We ran HSE06 on r²SCAN+rVV10 geometries on Ruddlesden-Popper Ca2TiO4 (stress-free) (remark: not checked against measurements) and found that its energy relative to 1 perovskite CaTiO3 + 1 rock-salt CaO is 91.2 meV per formula unit.